First-principles data

DFT-PBEsol predicts that the (010) surface of monoclinic Zr₈CN₂ (space group C2/m, no. 12) (11.5 Å film) has a surface energy of 2.01 J/m2.
DFT-PBEsol predicts that a neutral Al vacancy (site 1 of 2) in BaAl2S4 (space group P4/nbm) (28-atom cell, from the pure elements) has a formation energy of 5.66 eV.
DFT-PBEsol gives a neutral palladium-site vacancy (V_{Pd}) (site 5 of 5) in tetragonal Sn₃Pd₁₂Ti (space group P4/mmm, no. 123) (32-atom cell) a density of states within about 0.4 eV of the Fermi level of 0.339 states/eV per atom.
DFT-PBEsol gives aluminum-site silicon (Si_{Al}) in cubic Al₂Sc₆CO (space group Fm3̄m, no. 225) (1 in 8) a substitution energy of -0.42 eV.
DFT-r2SCAN predicts that a neutral strontium-site vacancy (V_{Sr}) in triclinic BiSrAsO₅ (space group P1̄, no. 2) (32-atom cell) has a computed widest gap near the Fermi level of 3.637 eV and a computed gap between filled and empty levels of 0.380 eV.
DFT-HSE06 gives orthorhombic SnRb₂Te₅ (space group Fmmm, no. 69) (remark: doubtful) a computed widest gap near the Fermi level of 1.271 eV and a computed gap between filled and empty levels of 1.271 eV.
PBEsol+DMFT predicts that the (110) surface of RhPtPd2Ga2 (space group Pmc21) (3.6 Å film) has a largest lasting moment of a d shell in the paramagnet of 0.236 μB, a largest instantaneous moment of a d shell of 1.250 μB and a mass enhancement of the quasiparticles of 1.203.
optB88-vdW predicts that the (110) surface of D03 Ta3W (space group Fm-3m) (9.2 Å film) (remark: doubtful: it includes the strain energy of another functional's geometry) has a surface energy of 2.70 J/m2.
MS-PBEl gives a neutral gallium-site vacancy (V_{Ga}) (site 4 of 4) in trigonal ordered Ga₀.₅Al₀.₅Se₀.₈₇₅S₀.₁₂₅ (space group P3m1, no. 156) (48-atom cell, from the pure elements) (remark: doubtful: it includes the strain energy of another functional's geometry) a formation energy of 1.66 eV.
DFT-r2SCAN predicts that palladium-site zinc (Zn_{Pd}) (site 3 of 3) in orthorhombic Pd₅PtGeSi₂ (space group Amm2, no. 38) (1 in 20) has a lattice constant a of 3.495 Å, a lattice constant b of 11.38 Å, a lattice constant c of 6.604 Å, a mean distance from the doped site to its 11 nearest neighbours of 2.732 Å and a change in volume per atom of -0.413 %.
r²SCAN+rVV10 gives zinc-site cobalt (Co_{Zn}) in zinc telluride (ZnTe) (1 in 27) a net spin moment of the cell of 3 μB and a largest spin moment on one atom of 2.348 μB.
HSEsol gives cubic SrBaNaO₆I (space group F4̄3m, no. 216) (remark: doubtful) a hole mass (harmonic mean over directions) of 1.608 m_e.
TASK predicts that W substituting for Ru in Ba2LaRuO6 (space group R-3) (1 in 4) (remark: not the ground state) has a net spin moment of the cell of 8.001 μB and a largest spin moment on one atom of 1.987 μB.
DFT-PBEsol gives tin-site magnesium (Mg_{Sn}) in hexagonal Sn₂Zn₃Pt₂ (space group P6₃/mmc, no. 194) (1 in 12) a density of states within about 0.4 eV of the Fermi level of 0.294 states/eV per atom.
DFT-PBEsol predicts that fluorine-site oxygen (O_{F}) in monoclinic CsHF (space group C2/m, no. 12) (1 in 8) has a substitution energy of 2.50 eV.
r²SCAN+D3(BJ) gives trigonal ordered In₀.₁₂₅Ga₀.₅Al₀.₃₇₅Se (space group P3m1, no. 156) a lattice constant a of 3.780 Å and a lattice constant c of 32.65 Å.
vdW-DF2 predicts that monoclinic ZnSnO₂ (space group Pm, no. 6) has a computed smallest direct gap of 1.664 eV.
DFT-r2SCAN predicts that a neutral Mn vacancy in MnIr2Co (space group P4/mmm) (32-atom cell) has a mean outward shift of the defect site's first shell of neighbours of -0.048 Å and a largest shift of a host atom of 0.067 Å.
DFT-PBEsol predicts that Co substituting for Ru in RuAgF6 (space group P-31c) (1 in 6) has a net spin moment of the cell of 17 μB and a largest spin moment on one atom of 1.689 μB.
SCAN+rVV10 gives a neutral iridium-site vacancy (V_{Ir}) (10-fold site) in hexagonal Ir₆SrSiAs₃ (space group P6̄m2, no. 187) (33-atom cell, from the pure elements) (remark: doubtful: it includes the strain energy of another functional's geometry) a formation energy of 0.64 eV.
DFT-PBEsol gives the (101̄1) surface of rhombohedral Sn₄CuPd₂ (space group R3̄m, no. 166) (3.7 Å film) a surface energy of 0.79 J/m2.
HISS gives the (100) surface of monoclinic CaRb₂Br₄ (space group C2/m, no. 12) (12.2 Å film) an electron affinity of 1.37 eV.
MACE-MPA-0 (machine-learned potential) gives MgScGa (space group P-62m) an elastic constant C44 of 65.37 GPa, a Poisson's ratio (Hill average) of 0.234, a longitudinal speed of sound in a polycrystal of 5.736 km/s, a transverse speed of sound in a polycrystal of 3.378 km/s and an elastic Debye temperature of 409.5 K.
DFT-PBEsol predicts that rhombohedral ErKS₂ (space group R3̄m, no. 166) has a lattice constant a of 3.995 Å and a lattice constant c of 21.51 Å. Experimentally, it has a = 3.993, c = 21.77 Å (α-NaFeO2 type, X-ray diffraction).